| crystal | space group | case | method | remark | result |
|---|---|---|---|---|---|
| V_O close to the interface in SiO2/Si(001) model 3 | - | layer: amorphous SiO2, distance from interface 1: 5.6 Å, bonded atoms: 2 Si | hybrid DFT (HSE06) | one site in one model; one charge is only metastable; includes a wider rearrangement of the stack; not converged with the cell's size; this method missed its lab check; includes rebonding | 1D configuration coordinate offset ΔQ, charge states +2/+1 23.5 amu^½ Å |
| amorphous oxide with a metal composition of In:Ga:Zn = 2:3:1 | - | O atom (neighbours Ga at 1.95 Å (which has 5 O), Zn at 1.99 Å (4 O), In at 2.13 Å (6 O); 3.48 Å from the defect) at an O vacancy (charge 0; the missing O was bonded to 1 In and 2 Ga; nearest metals In at 1.4 Å, Ga at 2.0 Å, Ga at 2.5 Å, Zn at 3.5 Å and Ga at 3.5 Å), broadening = 1 eV, energy calibrated to expt. ZnO peak | r2SCAN with half a core hole | not checked against measurements; a learned potential made the glass | O K-edge XANES peak height (absolute cross section, peak 1 of 2) 1.40 Mb; O K-edge XAS intensity at the top of peak 2 of 2 (as a cross section) 0.67 Mb |
| monoclinic Al7BN8 | Cm, #8 | Ni on the B site (NiB), ordered alloy, chemical potentials referenced to the elemental phases | rev-vdW-DF2 with HSE06 band edges | not converged with the cell's size; not checked against measurements | defect formation energy at mid-gap 2.48 eV; favoured charge state with the Fermi energy at the middle of the band gap -1 e |
| hafnium zirconate (HfZrO4) | Pc, #7 | Si-O pair (Si_Hf–O_i), polar orthorhombic phase, Hf and Zr in alternate (001) planes, charge -1, spin 1/2, about C1 symmetry, nucleus: O with 2 Zr at 2.03 to 2.18 Å and 1 Hf at 2.12 Å, 4.57 Å from the atom with the most spin | hybrid DFT (HSE06) | this charge is never the stable one | ¹⁷O Fermi contact term -4.42 MHz; electron–nuclear dipolar coupling constant T for ¹⁷O (A∥ = A_iso + 2T) -3.17 MHz; oxygen-17 quadrupole coupling constant (QCC) 1.62 MHz; EFG asymmetry parameter η 0.58; integrated spin magnetization in the atom's Voronoi volume 0.017 electrons; s-projected spin magnetization within the atom's PAW sphere 0.001 electrons |
| formation of CH3SiH(CH3)SiCl2CH3 from SiH(CH3)3 and SiCl2 via gas-phase insertion | - | - | PW6B95-D3(BJ)//ωB97X-D3(BJ) | the same calculation in ωB97M-V missed its lab check on activation energies | enthalpy barrier at 298 K with respect to the free reactants on the singlet potential energy surface 91.1 kJ mol⁻¹ |
| Si(100)-2×1 saturated with one OH and one H per dimer (OH groups aligned on one side of the row) | - | band of the symmetric Si-C stretch of CH3 bonded to Si (mixed with the symmetric Si-O stretch of O bonded to two Si; one mode per cell) at the reacting site after the step O-H* + SiMe3(NMe2) → O-SiMe3* + HNMe2, supercell cross-section 1.2 nm² | rev-vdW-DF2 | the product may have lower forms | harmonic frequency 633 cm-1 |
| amorphous Ga-Zn oxide (Ga:Zn = 1:5) | - | Zn atom (bonded to 4 O; 3.43 Å from the defect) at an O vacancy holding one H (charge +1; as H on metal; the missing O was bonded to 1 Ga and 3 Zn; nearest metals Zn at 1.7 Å, Zn at 2.1 Å, Zn at 2.2 Å, Ga at 3.0 Å and Zn at 3.4 Å) | LAK on r2SCAN geometries | such values missed their lab check; a learned potential made the glass | nuclear quadrupole coupling constant C_Q of ⁶⁷Zn 32.2 MHz |
| the aqueous equilibrium [RuO(OH)4] + C6H8O7 ⇌ [RuO2(C6H6O7)(H2O)] + 2 H2O | - | ligand, in any protonation state: citrate | r2SCAN-D4/SMD//B3LYP-D4 with 12 explicit outer waters | not checked against measurements, and ωB97M-V/SMD's mean absolute error on binding constants is 2.5 log units; a structure keeps a stray imaginary mode | log K value for the reaction at 25 °C 6.2 |
| hexagonal Ta2AlC (tantalum aluminum carbide) | P6_3/mmc, #194 | Li on the Al site (LiAl) | RPBE on r2SCAN geometries | not checked against measurements | defect formation energy of dissolved Li, chemical potentials fixed by bulk Li and bulk Al 1.08 eV |
| a shorted capacitor of polar (Pca21) Hf0.5Zr0.5O2 (001) between Mo(110) electrodes | - | 8 cation planes thick, ordered alloy, bcc Mo strained to fit the film, abrupt single-domain model, polarization counted from cubic fluorite, with 1/2 O removed for each outermost cation at its top interface, at the top electrode | PBEsol on r2SCAN+rVV10 geometries | the same calculation in r2SCAN+rVV10 missed its lab check; includes any change in the interface's bonding | Φ_n(P away from electrode) − Φ_n(P toward electrode) 0.33 eV |
| amorphous oxide with a metal composition of In:Ga:Zn = 1:4:1 | - | O atom (bonded to 3 Ga; 2.81 Å from the defect) at an O vacancy with one H 2.6 Å away (charge -1; as H on metal; the missing O was bonded to 1 In and 2 Ga; the metals nearest to the vacant site are Ga at 1.4 Å, In at 1.9 Å, Ga at 2.1 Å, Zn at 3.1 Å and Ga at 3.4 Å) | DFT (r2SCAN) | not checked against measurements; a learned potential made the glass; metals trap two of the electrons, and in HSE06 such forms are almost never as stable as charge +1; without the cell's charged background, about 0.2 eV higher per unit of positive charge; with the core hole its sign may differ | O 1s binding energy shift in the initial-state approximation, relative to the O mean in the pristine film -0.65 eV; defect-induced initial-state shift in the O 1s binding energy of the same atom 0.10 eV |
| clean rutile TiO2(110) surface | - | surface O atom (bonded to H and 2 Ti; level with the adsorbate-free surface's top heavy atom) beside the adsorbed product of the step MeOH → OMe* + H* (MeOH dissociates at a bond to H), θ = 0.87 nm⁻² | HSE06 ΔSCF on r2SCAN+rVV10 geometries | the product may have lower forms | O 1s BE (vs. E_vac of the adsorbate-free surface, one-point calibration to experiment) 537.34 eV; O 1s core-level shift with respect to the substrate line 1.20 eV |